Simulation summary

| compound | space group | system | method | remark | result |
|---|---|---|---|---|---|
| W | Pm-3n, cubic | A15, tension ∥ [111], all other σ_ij = 0 | GGA-PBEsol | the structure may change to another form before the highest stress | true tensile stress σ at ε = 22.5% 29.0 GPa; true tensile stress σ at ε = 25% 29.5 GPa; true tensile stress σ at ε = 27.5% 30.0 GPa; true tensile stress σ at ε = 30% 30.6 GPa; true tensile stress σ at ε = 32.5% 31.1 GPa; true tensile stress σ at ε = 35% 31.3 GPa |
| NbN | Fm-3m | in uniaxial strain normal to (110), lateral lattice held | GGA-PBEsol | in r2SCAN the structure is unstable, or nearly so, even before it's strained | true tensile stress σ at ε = 18% 42.3 GPa; true tensile stress σ at ε = 21% 45.4 GPa; true tensile stress σ at ε = 24% 48.1 GPa; true tensile stress σ at ε = 27% 50.1 GPa; true tensile stress σ at ε = 30% 51.1 GPa; true tensile stress σ at ε = 33% 51.4 GPa |
| Pd2Si | P-62m, hexagonal | Fe2P structure, under uniaxial tensile stress along [2-1-10] | GGA-PBEsol | - | true tensile stress σ at ε = 12.5% 6.94 GPa; true tensile stress σ at ε = 15% 6.82 GPa; true tensile stress σ at ε = 17.5% 6.69 GPa |
| RuO2 | P4_2/mnm, tetragonal | rutile-type structure, uniaxial tension along [100], other stresses relaxed | GGA-PBEsol | past the first instability in r2SCAN | true tensile stress σ at ε = 17.5% 30.8 GPa; true tensile stress σ at ε = 20% 36.1 GPa; true tensile stress σ at ε = 22.5% 40.8 GPa; true tensile stress σ at ε = 25% 44.4 GPa; true tensile stress σ at ε = 27.5% 46.3 GPa; true tensile stress σ at ε = 28.8% 46.6 GPa |